{"formula": "monoclinic HfO2", "sg": "P21/c, #14", "case": "substitutional Cd impurity at the Hf site, charge -1, spin 1/2, about C1 symmetry, nucleus: O with 2 Hf at 2.08 to 2.13 Å, 1 O at 2.39 Å and 1 Cd at 2.46 Å, with the most spin", "xc": "r²SCAN on HSE06 geometries", "remark": "this charge is never the stable one", "¹⁷O NQCC [MHz]": -11.3, "Voronoi spin population of the atom [electrons]": 0.629}
{"formula": "sapphire (Al2O3)", "case": "complex of a missing O atom and a substitutional Ga impurity at the Al site, charge +1, spin 1/2, about C1 symmetry, nucleus: O with 3 Al at 1.84 to 1.97 Å and 1 Ga at 1.90 Å, 1.9 Å from the atom with the most spin", "xc": "r²SCAN on HSE06 geometries", "remark": "this charge is never the stable one", "¹⁷O NQCC [MHz]": 2.84, "Voronoi spin population of the atom [electrons]": 0.033}